Simulation summary

hexagonal C40 TiSi₂, (101̄0) surface by r2SCAN → surface energy 1.92 J m⁻²